Simulation summary

Calculations on CH₃CH(CH₃)NC(CH₃)NC(CH₃)CH₃ adsorbed on CoSi(100) exposing both Co and Si atoms with rev-vdW-DF2 (remark: this method missed its lab check) yield a binding energy to the surface (negative if bound) of -2.72 eV and a formation energy referenced to gas-phase CH₄, NH₃ and H₂ of 5.18 eV.
With HISS, we obtain for interstitial iridium in monoclinic HfO₂ (space group No. 14) (total magnetic moment 1 μB for q = +4 and 0 μB for q = +3) (remark: an unsure charge correction; the host also self-traps holes; such values missed their lab check) a vertical PL energy, valence band hole captured by the defect at q = +3 of 0.28 eV and a vertical photoionization energy for hole emission from charge state +4 of 2.15 eV.
Calculations on the reaction [FeF₂(H₂O)₄]⁺ + F⁻ ⇌ [FeF₃(H₂O)₃] + H₂O in aqueous solution with PBE0-D3(BJ)/SMD//B3LYP-D4 with 12 explicit outer waters (remark: the same calculation in ωB97M-V/SMD missed its lab check; the method's mean absolute error on like measurements is 2.2 log units) yield a lg K for complex formation at 25 °C of 2.4.
Calculations on Al(CH3CH(CH2)CH3)2Cp adsorbed on Al-terminated θ-CuAl2(001) with detailed balance with unit sticking on r²SCAN+rVV10//rev-vdW-DF2 (remark: the same calculation in rev-vdW-DF2 missed its lab check on binding energies) yield a log10 of the rate constant for desorption in s⁻¹ at 200 °C of 5.7, a log10 of the rate constant for desorption in s⁻¹ at 300 °C of 8.1 and a log10 of the rate constant for desorption in s⁻¹ at 400 °C of 9.8.
Calculations on a free-standing (001) film of 6 cation layers cut from polar orthorhombic (Pca21) ZrO2 (polar axis c, with 2 × (OH⁻ added on the positive face and H⁺ added on the negative face) per 27 Å² cell, faces named by its polarization as cut) with r²SCAN+rVV10 (remark: not checked against measurements; the film left that phase as it relaxed, and what it became depends on the search; rough, as the bare film leaves this phase) yield a reaction energy ΔE per +/− charge pair deposited on the surfaces of the adsorbate-free slab, with H₂O as reactant (negative if downhill) of -2.400 eV.
With r2SCAN meta-GGA, we obtain for the polar o-phase of HfO₂ (Pca2_1) with Si substituting 3.12% of the cations and 1.56% of the O sites left vacant without charge compensation (σ = 0, single SQS configuration, Hf₃₁SiO₆₃) (remark: not checked against measurements) a Hill bulk modulus, B_H of 208 GPa and a G_H of 108 GPa.
Calculations on SiH3(NMe2) adsorbed on bare bixbyite In2O3(111) (coverage 0.56 per nm², intact) with ωB97M-V//r²SCAN+rVV10 (remark: not checked against measurements; partly dissociated, with a bond stretched by over 18%; at best metastable, as a reacted form is lower in r2SCAN+rVV10) yield a ΔE_ads (negative means binding) of -1.60 eV.
Calculations on a rearranged form of amorphous SiO2 with free OH, after adsorbing 4.1 HF per nm² (1.45 nm² cell) with r²SCAN+rVV10 (remark: a rebuilt layer, which a real surface needn't reach; one patch of a glass that a learned potential made) yield a pre-modification mean Bader charge of surface O that becomes bonded to 1 added H of -1.67 e, a final-state mean Bader charge of surface oxygen bonded to 1 added H of -1.47 e, a mean O–Si back-bond length before modification, for back bonds that stay intact, surface O bonded to 1 of the added H of 1.641 angstrom and an average length of the unbroken O–Si back bonds after surface modification, for surface O atoms with 1 added H attached of 1.623 angstrom.
Calculations on the O atom (of those within 4 Å) whose 1s level changes most at an O vacancy holding one H (charge -1; with two electrons trapped on metals) in amorphous oxide of In and Ga in the atomic ratio 1:2 with r²SCAN ΔSCF (remark: not checked against measurements; a learned potential made the glass; some sites may ionize in a larger cell; most sites are probably less stable than at charge +1) yield an intersite spread in the chemical shift of the O 1s photoelectron binding energy (1σ, 5 sites) of 0.44 eV.
Calculations on the reaction SiCl4 → SiCl3* + Cl* (opening one of the surface's Si-Si bonds) on Cl-capped silicon (100)-(2×1) surface, one Cl on each atom of the dimers (simulation cell cross-section 1.18 nm²) with rev-vdW-DF2//r²SCAN+rVV10 (remark: r2SCAN+rVV10 missed its lab check on barriers) yield an E_a from the adsorbed state of 3.55 eV and an apparent activation energy relative to the separated reactants of 3.29 eV.
Calculations on N on O's site in amorphous Ga-Zn oxide (Ga:Zn = 1:2) (at an O site originally bonded to Ga at 1.92 Å, Zn at 1.96 Å, Zn at 1.99 Å, Zn at 2.09 Å, Fermi level at the conduction band minimum, against ½N2 and ½O2) with HSE06 (relaxed in HSE06) (remark: a learned potential made the glass; not checked against measurements, and a related check on crystals missed; one site in one model) yield a formation energy in charge state +1 of 5.83 eV, a formation energy in charge state 0 of 4.59 eV and a formation energy in charge state -1 of 3.01 eV.
Calculations on W(CO) adsorbed on Si-terminated tetragonal WSi2(112) with rev-vdW-DF2 yield a shortest W-Si distance (adsorbate W, surface Si) of 2.46 angstrom, a minimum W-W bond length between adsorbate and surface of 3.22 angstrom, an internal W-C bond length of the adsorbate of 2.02 angstrom and an internal C-O bond length of the adsorbate of 1.16 angstrom.
With HSE06 (relaxed in HSE06), we obtain for substitutional Cl on the O site in amorphous In-Ga-O (In:Ga = 1:1) (in place of an O atom that was bonded to Ga at 1.84 and 1.86 Å and In at 2.08 Å, Fermi level at the bottom of the conduction band, with 1/2 Cl₂ and 1/2 O₂ as references) (remark: a learned potential made the glass; not checked against measurements; one site in one model; includes a lasting rearrangement of the glass) a formation energy in charge state +1 of 1.94 eV.
With r²SCAN with semicore states, we obtain for an O atom (bonded to 2 In and 1 Zn at 1.89 to 2.11 Å) in amorphous In-Ga-Zn oxide (In:Ga:Zn = 3:1:2) (defect-free, quenched sample 1) (remark: such values missed their lab check; a learned potential made the glass) a NQCC C_Q for ¹⁷O of 3.38 MHz.
With TASK on r²SCAN geometries, we obtain for bulk InAs (F-43m) in which Te substitutes for 6.25% of the As (N_Te = 1.1×10²¹ cm⁻³) (ordered neutral dopants, r2SCAN+rVV10 lattice parameters of the pristine host, spin-orbit coupling neglected) (remark: not checked against measurements) an energy shift of the top of the valence band on doping, with the cores of the host atoms lined up of -0.102 eV, an unfolded weight at the valence band edge E_v of 99 %, a Te contribution to the valence band maximum of 4.9 %, a CBM shift upon doping, with host-core alignment of -0.048 eV, a Bloch character retained by the conduction band edge of 99 % and a Te character at the bottom of the conduction band of 2.0 %.
Calculations on the ligand transfer F* + Hacac → acac* + HF, which hands acac to a top Al atom (originally bonded to 2 O and 2 F) on a-Al₂O₃ with an areal fluorine density of 7.2×10¹⁴ cm⁻² (1.11 nm^2 surface supercell) with r²SCAN+rVV10 (remark: one patch of a glass that a learned potential made; the surface is metastable, as it has a lower form) yield an O-Al separation at the saddle point (bond formed in the reaction) of 2.10 angstrom, a H-F separation at the saddle point (bond formed in the reaction) of 1.13 angstrom, a H-O separation at the saddle point (bond broken in the reaction) of 1.22 angstrom, a F-Al separation at the saddle point (bond broken in the reaction) of 1.88 angstrom and a lower bound on the imaginary frequency of the first-order saddle point of 390 1/cm.